| Compound | System | Theory | Remark | Ta 4f7/2 core-level binding energy (CLBE, Fermi-level reference, aligned to one measured peak) [eV] |
|---|---|---|---|---|
| TaN(100) (cubic, clean, distorted) | surface Ta atom (bonded to 5 N, and to O of the adsorbate; 0.7 Å below the adsorbate-free surface's top heavy atom; one of 2 alike) beside intact adsorbed hexafluoroacetylacetone (enol), adsorbed at a surface density of 0.65 × 10¹⁴ per cm² | r2SCAN ΔSCF on r2SCAN+rVV10 geometries | its lab check passed, but had no case like this; the thin slab distorts; the surface is metastable, as it has a lower form; the slab is probably too thin, so it may be 0.4 eV off; its calibration, in a metal, may not carry over | 24.08 |